Mg4InSn [P4/mmm] | r2SCAN meta-GGA | formation energy: -0.16 eV/atom